## lacunar spinel AlMo4S8 (space group F-43m)
r2SCAN results
density: 4.73 g/cm³
energy above competing phases: -26 meV/atom
cohesive energy: 4.83 eV/atom

## CdMn3O4 (space group P-43m)
r2SCAN+U results
density: 5.06 g/cm³
energy above competing phases: 42 meV/atom

## SrMnO4 (space group Pnma)
r2SCAN results
density: 3.84 g/cm³
energy above competing phases: 73 meV/atom
cohesive energy: 4.85 eV/atom

## Hf(AsO4)Cl (space group P-1)
r2SCAN results
density: 5.50 g/cm³
energy above competing phases: 36 meV/atom
cohesive energy: 5.36 eV/atom